Computed values

According to r²SCAN ΔSCF on r²SCAN+rVV10 geometries, a surface Ti atom (bonded to 5 O, and to Cl of the adsorbate; 0.8 Å below the adsorbate-free surface's top heavy atom) beside intact adsorbed Cl2 on bare anatase TiO2(101) (coverage 0.86 per nm²) (remark: its lab check passed, but had no case like this; its calibration, in a metal, may not carry over; less sure for a transition metal in a compound) has a core-level Ti 2p3/2 binding energy (from the vacuum level of the adsorbate-free surface, calibrated to one measured line) of 463.29 eV.

At the PBEsol ΔSCF on r²SCAN+rVV10 geometries level, a Ti atom (in F3Ti; bonded to 3 F, and to N of the surface) of the adsorbed product of the step N-H* + TiF4 → N-TiF3* + HF on TiN(111), with a full layer of NH in the places of the next N (coverage 1.08 per nm²) (remark: its lab check passed, but had no case like this; an idealized termination; its calibration, in a metal, may not carry over; the product may have lower forms; less sure for a transition metal in a compound) shows a core-level Ti 2p3/2 binding energy (from the Fermi level, calibrated to one measured line) of 456.21 eV.